Simulation summary

At the HSE06 on r2SCAN geometries level, an H atom (neighbours Ga at 1.58 Å (which has 3 O), Zn at 1.76 Å (3 O); nearest O at 2.44 and 2.60 Å) at an O vacancy holding one H (charge 0; as H on metal; the missing O was bonded to 2 Ga and 1 Zn; nearest metals Ga at 1.8 Å, Ga at 1.8 Å, Zn at 1.9 Å, Zn at 3.3 Å and Zn at 3.4 Å) in amorphous gallium zinc oxide with an atomic Ga:Zn ratio of 1:5 (remark: not checked against measurements; a learned potential made the glass; it may ionize in a larger cell; this form is never the stable one in HSE06) shows an isotropic ¹H hyperfine coupling of 98 MHz, a principal ¹H hyperfine value (smallest in size) of 93.0 MHz, a principal ¹H hyperfine value (middle in size) of 94.0 MHz and a principal ¹H hyperfine value (largest in size) of 108 MHz.
At the LAK on r2SCAN geometries level, an H atom (neighbours Zn at 1.66 Å (which has 3 O), Zn at 1.69 Å (3 O); nearest O at 2.78 and 2.81 Å) at an O vacancy holding one H (charge 0; as H on metal; the missing O was bonded to 1 In and 3 Zn; nearest metals Zn at 1.9 Å, Zn at 2.1 Å, Zn at 2.3 Å, In at 2.5 Å and Ga at 3.7 Å) in amorphous InGaZnO4 (cooled at 270 K/ps) (remark: not checked against measurements; a learned potential made the glass; the structure isn't a minimum in HSE06; this form is never the stable one in HSE06) shows an isotropic ¹H hyperfine coupling of 29.9 MHz, a principal ¹H hyperfine value (smallest in size) of 26.8 MHz, a principal ¹H hyperfine value (middle in size) of 27.2 MHz and a principal ¹H hyperfine value (largest in size) of 35.7 MHz.
According to HSE06 on r2SCAN geometries, an H atom (neighbours Zn at 1.63 Å (which has 3 O), Zn at 1.70 Å (3 O); nearest O at 2.79 and 2.89 Å) at an O vacancy holding one H (charge 0; as H on metal; the missing O was bonded to 4 Zn; nearest metals Zn at 1.8 Å, Zn at 2.2 Å, Zn at 2.8 Å, Zn at 2.9 Å and In at 3.4 Å) in In-Ga-Zn oxide (amorphous, 1:3:6 metal atomic ratio) (remark: not checked against measurements; a learned potential made the glass; it may ionize in a larger cell; this form is never the stable one in HSE06) has an isotropic ¹H hyperfine coupling of 11.9 MHz, a principal ¹H hyperfine value (smallest in size) of 9.8 MHz, a principal ¹H hyperfine value (middle in size) of 10.0 MHz and a principal ¹H hyperfine value (largest in size) of 15.7 MHz.
According to HSE06 on r2SCAN geometries, an H that isn't a hydroxyl's at an O vacancy holding one H (charge 0; with one electron trapped on metals) in amorphous indium zinc oxide with an atomic In:Zn ratio of 1:1 (remark: not checked against measurements; a learned potential made the glass; such forms are almost never the stable ones; some sites may ionize in a larger cell; some sites have a separate and much higher structure than the next lower charge's) has an isotropic ¹H hyperfine coupling (mean over 6 sites) of 65 MHz, an isotropic ¹H hyperfine coupling (lowest of 6 sites) of 16 MHz, an isotropic ¹H hyperfine coupling (highest of 6 sites) of 229 MHz and a scatter (1σ) of the isotropic ¹H hyperfine coupling (over 6 sites) of 81 MHz.
According to LAK on r2SCAN geometries, an H atom (neighbours Zn at 1.62 Å (which has 3 O), Zn at 1.81 Å (4 O), Zn at 1.90 Å (4 O); nearest O at 2.30 and 2.56 Å) at an O vacancy with one H 4.0 Å away (charge 0; as H on metal; the missing O was bonded to 4 Zn; the metals nearest to the vacant site are Zn at 1.7 Å, Zn at 1.9 Å, Zn at 2.0 Å, In at 2.5 Å and Zn at 3.2 Å) in amorphous In-Ga-Zn oxide (In:Ga:Zn = 5:1:6) (remark: not checked against measurements; a learned potential made the glass; it may ionize in a larger cell; this form is never the stable one in HSE06) has an isotropic ¹H hyperfine coupling of 21.1 MHz, a principal ¹H hyperfine value (smallest in size) of 20.0 MHz, a principal ¹H hyperfine value (middle in size) of 20.8 MHz and a principal ¹H hyperfine value (largest in size) of 22.6 MHz.
According to r²SCAN, an H atom (neighbours Ga at 1.62 Å (which has 3 O), In at 2.17 Å (5 O); nearest O at 2.66 and 2.78 Å) at an O vacancy holding one H (charge 0; as H on metal; the missing O was bonded to 1 In, 2 Ga and 1 Zn; nearest metals Ga at 1.8 Å, Ga at 2.2 Å, In at 2.4 Å, Zn at 2.9 Å and Ga at 3.6 Å) in amorphous In-Ga-Zn oxide (In:Ga:Zn = 2:3:1) (remark: not checked against measurements; a learned potential made the glass; it may ionize in a larger cell; this form is never the stable one in HSE06) has an isotropic ¹H hyperfine coupling of 6.4 MHz, a principal ¹H hyperfine value (smallest in size) of 5.2 MHz, a principal ¹H hyperfine value (middle in size) of 5.4 MHz and a principal ¹H hyperfine value (largest in size) of 8.7 MHz.